Simulation summary

[DD-RSH-CAM] CsMgBeBr5 in No. 1: calculated smallest direct gap = 7.569 eV